Calculated properties

Task: estimate the rev-vdW-DF2 result for the dissociation of adsorbed SiH into adsorbed H and Si on Mo(110) (remark: this method missed its lab check).
Answer: forward activation barrier from the adsorbed reactant 0.33 eV

Task: estimate the optB88-vdW//rev-vdW-DF2 result for MoO(OH)N* → MoO2N* + H* on the Mo/N-terminated β-Mo2N(001) surface (remark: the same calculation in rev-vdW-DF2 missed its lab check).
Answer: forward activation barrier from the adsorbed reactant 1.20 eV

Q: What does optB88-vdW//rev-vdW-DF2 give for *SiH3N(CH3)2 → *SiH2N(CH3)2 + *H over W(110) (remark: the same calculation in rev-vdW-DF2 missed its lab check; it probably has a faster way to split)?
A: The forward activation barrier from the adsorbed reactant is 0.09 eV and the apparent activation energy relative to the gas-phase reactant is -3.02 eV.

Task: estimate the rev-vdW-DF2 result for *RhCl(PF3)2 → *Rh(PF3)2 + *Cl over Rh(111) (remark: this method missed its lab check; it probably has a faster way to split).
Answer: forward activation barrier from the adsorbed reactant 0.07 eV and apparent activation energy relative to the gas-phase reactant -3.25 eV

Q: What does r2SCAN+rVV10//rev-vdW-DF2 give for breakdown of Al(CH2CHCH2)(CH3)2 already adsorbed on Al/Ni-terminated NiAl(110) into Al(CH3)2* and CH2CHCH2* (remark: the same calculation in rev-vdW-DF2 missed its lab check; the saddle has no imaginary mode on a rigid slab)?
A: The forward activation barrier from the adsorbed reactant is 0.47 eV and the apparent activation energy relative to the gas-phase reactant is -1.15 eV.

Q: What does r2SCAN+rVV10//rev-vdW-DF2 give for the reaction AlHI2* → AlI2* + H* on Al-terminated Al3Ti(110) (remark: the same calculation in rev-vdW-DF2 missed its lab check)?
A: The forward activation barrier from the adsorbed reactant is 0.44 eV and the apparent activation energy relative to the gas-phase reactant is -2.05 eV.

Task: estimate the optB88-vdW//rev-vdW-DF2 result for SiClI2(ads) → SiI2(ads) + Cl(ads) on Si-terminated C54-phase TiSi2(111) (remark: the same calculation in rev-vdW-DF2 missed its lab check).
Answer: forward activation barrier from the adsorbed reactant 0.23 eV

Task: estimate the r2SCAN+rVV10//rev-vdW-DF2 result for the elementary step cyclo[CH(CH2CH3)CH2CH2CH2CH2CH2]* → cyclo[C(CH2CH3)CH2CH2CH2CH2CH2]* + H* on the Ru(10-15) surface (remark: the same calculation in rev-vdW-DF2 missed its lab check).
Answer: forward activation barrier from the adsorbed reactant 0.64 eV and apparent activation energy relative to the gas-phase reactant -0.84 eV

Task: estimate the RPBE//rev-vdW-DF2 result for the dissociation of cyclo[CH(SiI2)CHCHCHCH]* into cyclo[CH(SiI)CHCHCHCH]* and I* on the Si-terminated (112) surface of tetragonal MoSi2 (remark: the surface itself rearranges).
Answer: forward activation barrier from the adsorbed reactant 0.44 eV

Task: estimate the RPBE//rev-vdW-DF2 result for the reaction CH3C(O)CHCCH2* → CH3C(O)CHCCH* + H* on Al/Ir-terminated IrAl(110).
Answer: forward activation barrier from the adsorbed reactant 0.64 eV and apparent activation energy relative to the gas-phase reactant -0.93 eV

Q: What does optB88-vdW//rev-vdW-DF2 give for Ir(acac)2 → Ir(acac) + acac (all species adsorbed on Ir(211)) (acac: acetylacetonate) (remark: the same calculation in rev-vdW-DF2 missed its lab check; the saddle is mainly another motion than the bond's breaking)?
A: The forward activation barrier from the adsorbed reactant is 0.45 eV.

Q: What does optB88-vdW//rev-vdW-DF2 give for Pt(CH3)2(CO)2* → Pt(CH3)(CO)2* + CH3* on Si-terminated PtSi(011) (b < a < c) (remark: the same calculation in rev-vdW-DF2 missed its lab check; it probably has a faster way to split)?
A: The forward activation barrier from the adsorbed reactant is 0.35 eV and the apparent activation energy relative to the gas-phase reactant is -1.09 eV.

Q: What does optB88-vdW//rev-vdW-DF2 give for Cl atom transfer from adsorbed SiCl2F2 to the Si-terminated TaSi2(10-12) surface, leaving SiClF2* (remark: the same calculation in rev-vdW-DF2 missed its lab check)?
A: The forward activation barrier from the adsorbed reactant is 0.69 eV and the apparent activation energy relative to the gas-phase reactant is 0.27 eV.

Q: What does RPBE//rev-vdW-DF2 give for the reaction SiHCl2* → SiCl2* + H* on Si-terminated ZrSi2(021) (axes c < a < b) (remark: the barrier may be too low, as DFT didn't follow the whole path)?
A: The forward activation barrier from the adsorbed reactant is 0.58 eV.

Task: estimate the optB88-vdW//rev-vdW-DF2 result for cleavage of iodine from surface-bound AlCl2I, with AlCl2 and I both staying adsorbed, on θ-CuAl2(001) terminated by aluminum (remark: the same calculation in rev-vdW-DF2 missed its lab check).
Answer: forward activation barrier from the adsorbed reactant 0.32 eV and apparent activation energy relative to the gas-phase reactant -1.77 eV

Q: What does r2SCAN+rVV10//rev-vdW-DF2 give for decomposition of adsorbed CHCCHO to adsorbed HCO and adsorbed CHC on the Co(0001) surface (remark: the same calculation in rev-vdW-DF2 missed its lab check)?
A: The forward activation barrier from the adsorbed reactant is 1.07 eV and the apparent activation energy relative to the gas-phase reactant is -2.67 eV.

Q: What does rev-vdW-DF2 give for decomposition of adsorbed CH2C(O)CHNCHO to adsorbed OCHNCHCO and adsorbed CH2 on the Cu(111) surface (remark: this method missed its lab check; the top lies below the separated reactants or products)?
A: The forward activation barrier from the adsorbed reactant is 1.38 eV.

Q: What does rev-vdW-DF2 give for the reaction HCO* → CH* + O* on Si-terminated MnP-type RhSi(011) (axes b < a < c) (remark: this method missed its lab check)?
A: The forward activation barrier from the adsorbed reactant is 1.23 eV.

Task: estimate the optB88-vdW//rev-vdW-DF2 result for the reaction Al(CH3)2BrCl* → Al(CH3)2Cl* + Br* on Al-terminated Al3Ta(110) (remark: the same calculation in rev-vdW-DF2 missed its lab check).
Answer: forward activation barrier from the adsorbed reactant 0.57 eV

Task: estimate the rev-vdW-DF2 result for the reaction MoH2Cp2* → MoH2(cyclo[CCHCHCHCH])(Cp)* + H* on Si-terminated Mo5Si3(110) (remark: this method missed its lab check; the saddle has no imaginary mode on a rigid slab).
Answer: forward activation barrier from the adsorbed reactant 0.76 eV and apparent activation energy relative to the gas-phase reactant -0.81 eV

Q: What does rev-vdW-DF2 give for SiH4* → SiH3* + H* on the Sc/Si-terminated ScSi(010) surface (lattice constants c < a < b) (remark: this method missed its lab check)?
A: The forward activation barrier from the adsorbed reactant is 0.28 eV and the apparent activation energy relative to the gas-phase reactant is -0.80 eV.

Task: estimate the r2SCAN+rVV10//rev-vdW-DF2 result for the reaction Sc(cyclo[CCHCHCHCH])CpCl* → ScCpCl* + cyclo[CCHCHCHCH]* on Al/Sc-terminated Al3Sc(111) (remark: the same calculation in rev-vdW-DF2 missed its lab check).
Answer: forward activation barrier from the adsorbed reactant 0.67 eV

Q: What does rev-vdW-DF2 give for the SiI(a) → I(a) + Si(a) dissociation step on the Si-terminated (112) facet of tetragonal WSi2 (remark: this method missed its lab check)?
A: The forward activation barrier from the adsorbed reactant is 0.04 eV.

Task: estimate the rev-vdW-DF2 result for HCN* → CN* + H* on Ni/Si-terminated NiSi(111) (remark: this method missed its lab check).
Answer: forward activation barrier from the adsorbed reactant 1.37 eV and apparent activation energy relative to the gas-phase reactant -0.76 eV

Q: What does r2SCAN+rVV10//rev-vdW-DF2 give for Ta(NH)F* → TaNF* + H* on the N-terminated ε-TaN(10-11) surface (remark: the same calculation in rev-vdW-DF2 missed its lab check)?
A: The forward activation barrier from the adsorbed reactant is 0.77 eV.

Q: What does rev-vdW-DF2 give for the reaction CH4* → CH3* + H* on Al/Rh-terminated RhAl(110) (remark: this method missed its lab check)?
A: The forward activation barrier from the adsorbed reactant is 0.80 eV and the apparent activation energy relative to the gas-phase reactant is 0.68 eV.

Q: What does RPBE//rev-vdW-DF2 give for the reaction Hf(N(CH3)2)(NH2)* → Hf(N(CH3)2)(NH)* + H* on Hf/N-terminated HfN(100) (remark: the program warned about an electronic state; the barrier may be too low, as DFT didn't follow the whole path)?
A: The forward activation barrier from the adsorbed reactant is 0.86 eV.

Q: What does RPBE//rev-vdW-DF2 give for H loss from adsorbed SiH3N(C(CH3)(NCH(CH3)2))(CH(CH3)2) to give SiH2N(C(CH3)(NCH(CH3)2))(CH(CH3)2)* and H* on the Si termination of NiSi2(111) (remark: the reactant is unbound in this method, so this means little)?
A: The forward activation barrier from the adsorbed reactant is 1.45 eV.

Task: estimate the optB88-vdW//rev-vdW-DF2 result for N(CH3)2* + SiBr3* formation from SiBr3N(CH3)2* on the (210) plane of TiSi with a terminating Si layer (unit cell edges b < c < a) (remark: the same calculation in rev-vdW-DF2 missed its lab check).
Answer: forward activation barrier from the adsorbed reactant 1.12 eV and apparent activation energy relative to the gas-phase reactant -0.03 eV

Q: What does rev-vdW-DF2 give for the reaction CNH* → CN* + H* on Co/Si-terminated CoSi2(110) (remark: this method missed its lab check)?
A: The forward activation barrier from the adsorbed reactant is 0.78 eV.